r2SCANh predicts that AlSbTe (space group Cmc21) has a formation energy of -0.4 eV/atom.
r2SCAN gives MnFeP (space group Pm) a formation energy of -0.4 eV/atom.
r2SCAN+U gives CrMoO4 (space group Pnc2) a formation energy of -2.1 eV/atom.
r2SCAN gives Na2AgF6 (space group P42/mnm) a formation energy of -1.9 eV/atom.
r2SCANh predicts that TlNbO3 (space group P4mm) has a formation energy of -2.3 eV/atom.
r2SCAN+D4 gives BiAl2I7 (space group P21/m) a formation energy of -0.6 eV/atom.
optB86b-vdW predicts that KBaAs (space group P63/mmc) has a formation energy of -0.9 eV/atom.
r2SCAN gives Ti4Co3Cu (space group Im-3m) a formation energy of -0.3 eV/atom.
r2SCAN predicts that La2Co2GeSi (space group P4mm) has a formation energy of -0.6 eV/atom.
r2SCAN gives sodium metaphosphate (NaPO3) (space group P21/c) a formation energy of -2.4 eV/atom. When NaPO3 (phase not stated) is measured, the formation enthalpy is -288.6 kcal/mol (298 K).
r2SCAN predicts that CsBaAs (space group P4/nmm) has a formation energy of -1.0 eV/atom.
r2SCAN gives orthorhombic potassium cyanide (space group Pmmn) a formation energy of -0.4 eV/atom. Measurements on KCN (Fm-3m) find a formation enthalpy of -113 kJ/mol (298 K).
r2SCAN gives RbLaEuF6 (space group P-6) a formation energy of -4.0 eV/atom.
r2SCAN predicts that YbCdSi (space group P63/mmc) has a formation energy of -0.4 eV/atom.
r2SCAN predicts that terbium(III) oxide (Tb2O3) (space group P6322) has a formation energy of -3.5 eV/atom. In the lab, Tb2O3 (cubic, Ia-3) shows a formation enthalpy of -1865.2 kJ/mol (298 K).
r2SCAN+rVV10 predicts that RbTlS2 (space group I4/mcm) has a formation energy of -0.8 eV/atom.
r2SCAN predicts that Mn2Cr4Te7S (space group R3m) has a formation energy of -0.6 eV/atom.
r2SCAN+U gives BeNiCo3O8 (space group R3m) a formation energy of -1.3 eV/atom.
r2SCAN+rVV10 gives CrSiF6 (space group P-1) a formation energy of -3.2 eV/atom.
r2SCAN+rVV10 gives LuCuSe2 (space group P3m1) a formation energy of -1.4 eV/atom.
r2SCAN+rVV10 predicts that Au2InAlSe4 (space group I222) has a formation energy of -0.5 eV/atom.
PBE gives Ta2ReOs (space group Fm-3m) a formation energy of -0.3 eV/atom.
PBE+U gives NaCa2Fe2O5 (space group C2) a formation energy of -2.2 eV/atom.
r2SCAN gives LaAg2 (space group Imma) a formation energy of -0.3 eV/atom.
r2SCAN0 gives fluorite calcium fluoride a formation energy of -4.3 eV/atom. In the lab, CaF2 (Fm-3m) shows a formation enthalpy of -1219.6 kJ/mol, or -4.2134 eV/atom (fluorite, 298 K).
r2SCAN predicts that KNa3FeO3 (space group Cmc21) has a formation energy of -1.4 eV/atom.
r2SCAN gives GdC2 (space group Cmcm) a formation energy of -0.3 eV/atom. Experimentally, GdC2 (I4/mmm) has a formation enthalpy of -0.361 eV/atom (298 K).
r2SCAN predicts that MgNbF7 (space group Imma) has a formation energy of -3.5 eV/atom.
r2SCAN+rVV10 predicts that Cs2LaLuO4 (space group P-3m1) has a formation energy of -2.9 eV/atom.
r2SCAN predicts that potassium metaphosphate (KPO3) (space group Pnma) has a formation energy of -2.4 eV/atom. In experiments on KPO3 (monoclinic, P21/c), the formation enthalpy is -1246 kJ/mol.
r2SCAN+rVV10 predicts that perovskite calcium stannate has a formation energy of -2.6 eV/atom.
r2SCAN predicts that melilite Sr2CoGe2O7 has a formation energy of -2.3 eV/atom.